Calculated properties

Calculations on the protactinium cobalt germanide PaCoGe [F-43m, No. 216] (temperature: 300) with Boltzmann equation in r2SCAN yield an average lattice thermal conductivity at 300 K from the Boltzmann transport equation with r2SCAN of 2.07 W/(m·K), a smallest principal value of the lattice thermal conductivity tensor at 300 K from the Boltzmann transport equation with r²SCAN of 2.07 W/(m·K), a κL anisotropy (max/min) at 300 K from the r²SCAN phonon BTE of 1.00, an average phonon linewidth-to-frequency ratio at 300 K from the Boltzmann transport equation with r2SCAN of 5.20 % and a r2SCAN BTE coherent share of κ_lat at 300 K of 8.00 %. Calculations on the zinc aluminum tin antimonide ZnAl2SnSb4 [I-42m, No. 121] (temperature: 600, bands: hse06, carriers: holes, doping: 19) with strained cells' levels (r2SCAN, without spin-orbit coupling) yield a hole deformation potential of 2.0 eV. With r2SCAN+rVV10, we obtain for GeSi5 [Pmma, No. 51] a ρ of 2.88 g/cm^3, an energy relative to the most stable decomposition products of 5 meV per atom and an energy of cohesion of 4.69 eV per atom. Calculations on Ge3MgN4 [P2_12_12_1, No. 19] with r2SCAN+rVV10 yield a ρ of 4.90 g/cm^3, an energy relative to the most stable decomposition products of 116 meV per atom and an energy of cohesion of 4.52 eV per atom. With DFT-r2SCAN, we obtain for Ag2AuLiP4Si2 [C2, No. 5] a calculated min. direct gap of 0.41 eV. Calculations on AlO4Sb [Cmmm, No. 65] with DFT-HSE06 yield a calculated min. direct gap of 3.94 eV, a calculated fundamental gap including spin–orbit effects of 3.95 eV, a ρ of 5.80 g/cm^3 and an energy relative to the most stable decomposition products of 8 meV per atom. With derived from AMSET without the carriers' screening of phonons (r2SCAN's bands fitted to HSE06's, with spin-orbit coupling), and from the phonons' Boltzmann equation (r2SCAN), we obtain for CuAuWTe4 [P-42c] (temperature: 300) a ZT_max (p-type, T = 600 K, κph scaled from 300 K) of 0.87. With r2SCAN+U, we obtain for ordered Li2HfW0.125Mo0.875O6 [P1, No. 1] a ρ of 6.17 g/cm^3 and an energy relative to the most stable decomposition products of 88 meV per atom. With DFT-HSE06, we obtain for the calcium hafnium oxide CaHfO3 [R-3, No. 148] a calculated min. direct gap of 6.74 eV. With DFT-r2SCAN, we obtain for Sc7B8O3 [P-3m1] a total magnetic moment per atom of 0.00 μ_B/atom. Calculations on AsHfSi [P4/nmm, No. 129] (spin-orbit: if heavy) with the Boltzmann equation for a metal (r2SCAN, scaled by Ziman's formula, with PBEsol's spin-orbit correction) yield a Ziman resistivity ρe-ph at T = 77 K of 2.63 μΩ-cm. Calculations on Tm2Zr5Nb intermetallic [Amm2, No. 38] with DFT-r2SCAN yield a mean linear thermal expansion coefficient at 300 K within the full quasi-harmonic approximation (r2SCAN) of 7.7 10⁻⁶/K and a degree of cancellation of the positive thermal expansivity contribution by negative-γ phonon modes at T = 300 K (r2SCAN meta-GGA) of 0.00 %. Calculations on As2BrGa2H [R3m, No. 160] with r2SCAN+rVV10 yield a calculated EP at the smallest direct gap of 5.53 eV. Calculations on the lanthanum ruthenium boride LaRu3B2 [P6/mmm, No. 191] with DFT-r2SCAN yield a ρ of 9.46 g/cm^3, an energy relative to the most stable decomposition products of 50 meV per atom, an energy of cohesion of 6.31 eV per atom and a density of states at the Fermi level of 0.62 per eV per atom. With r2SCAN+rVV10, we obtain for the potassium magnesium bismuth selenide KMg2BiSe [P2_1/c, No. 14] a bulk modulus B0 of 33 GPa. With r2SCAN+rVV10, we obtain for the scandium tin oxide Sc5Sn3O [P6_3/mcm, No. 193] an enthalpy of formation of -1.36 eV per atom. Calculations on K2ThCl6 [C2/c] with r2SCAN+rVV10 yield an enthalpy of formation of -2.51 eV per atom. With DFT-r2SCAN, we obtain for La4Nb3O15TiV [C2/m, No. 12] a ρ of 6.18 g/cm^3, an energy relative to the most stable decomposition products of 97 meV per atom, an energy of cohesion of 6.87 eV per atom and a density of states at the Fermi level of 0.13 per eV per atom. Calculations on zinc-blende InSb [F-43m] with DFT-r2SCAN yield a total magnetic moment per atom of 0.00 μ_B/atom. With isotropic Eliashberg theory in r2SCAN, we obtain for the thorium tin boride Th5Sn3B [P6_3/mcm, No. 193] a Tc obtained from the isotropic Eliashberg equations with the r²SCAN functional of 1.4 K. Calculations on the (130) surface of Nb3Ge [P42/n] with DFT-r2SCAN yield a surface formation energy of 2.20 J/m². Calculations on InAlP2 [I-42d] with r2SCAN+rVV10 yield an enthalpy of formation of -0.54 eV per atom. With DFT-r2SCAN, we obtain for Na5C4S2 [Cmcm] (no spin) a volume of 17.4 Å³ per atom. Calculations on the (112) surface of CaCo2Ni2 [I4/mmm] with DFT-r2SCAN yield a surface formation energy of 1.26 J/m². With DFT-r2SCAN, we obtain for LiAlSi3C4 [P63mc] an enthalpy of formation of -0.14 eV per atom. With linear response in r2SCAN, we obtain for Ti2Cu2Be15 intermetallic [R-3m, No. 166] a λep (r2SCAN) of 0.28. With r2SCAN+rVV10, we obtain for LiCaPdSb [F-43m] a volume of 19.0 Å³ per atom. With G0W0 from r2SCAN (with r2SCAN's spin-orbit coupling added), we obtain for LiAlTe2 [I-42d] a calculated minimum direct band gap (G0W0+SOC) of 3.53 eV and a calculated G₀W₀+SOC gap difference Eg(direct) − Eg(fundamental) of 0.00 eV. With DFT-r2SCAN, we obtain for Na2CuAsSe2S2 [C2] an enthalpy of formation of -0.65 eV per atom. With r2SCAN+U, we obtain for orthorhombic CuGeO3 an elastic shear modulus of 30 GPa and a Young's modulus of elasticity of 76 GPa. With DFT-r2SCAN, we obtain for the gallium aluminum carbide GaAl2C [P-3m1, No. 164] a bulk modulus B0 of 112 GPa. With DFT-r2SCAN, we obtain for the (100) facet of Rb2Au3 intermetallic [Immm, No. 71] a surface formation energy of 0.32 J/m².